DFT results

According to HSE, a substitutional Bi impurity in elemental silicon (charge 0, spin 1/2, about Td symmetry, nucleus: Si with 4 Si at 2.36 Å, 5.91 Å from the atom with the most spin, mean of 24 alike) (remark: the cell is far too small for this state; rough, as it's sensitive to the k-mesh; the isotropic part lacks core polarization) has an A_iso(²⁹Si) of -6.79 MHz and an axial component b of the ²⁹Si hyperfine tensor (A∥ = a + 2b) of -0.14 MHz. According to PBEsol on HSE06 geometries, Fe on Si's site in 3C-SiC in F-43m (3C polytype, charge 0, spin 2, about C3v symmetry, nucleus: Si with 4 C at 1.86 to 1.89 Å, 3.09 Å from the atom with the most spin, mean of 6 alike) (remark: may be spin-contaminated; the isotropic part lacks core polarization) has an A_iso(²⁹Si) of -6.51 MHz and an axial component b of the ²⁹Si hyperfine tensor (A∥ = a + 2b) of -0.82 MHz. According to HSE, Ag at the Si position in beta-trisilicon tetranitride (charge +1, spin 2, about Cs symmetry, nucleus: Si with 4 N at 1.71 to 1.74 Å, 4.14 Å from the atom with the most spin, mean of 2 alike) (remark: the ground state is unsure; the isotropic part lacks core polarization) has an A_iso(²⁹Si) of 5.27 MHz and an axial component b of the ²⁹Si hyperfine tensor (A∥ = a + 2b) of -0.29 MHz.